Simulation summary

r²SCAN+rVV10 run on K3Y2NpTe6 in C2/m finished: hole mass (at 5° from a) = 0.48 m_e, hole mass (along b) = 0.94 m_e, hole mass (at 5° from the normal to the ab plane) = 3.0 m_e
r²SCAN run on Y4Fe4Co12B3C in P-6m2, No. 187 finished: electrons per atom (filled shells, B 2p) = 2.8, band centre from the Fermi level (filled shells, B 2p) = -4.15 eV, electrons per atom (filled shells, C 2p) = 3.5, band centre from the Fermi level (filled shells, C 2p) = -5.22 eV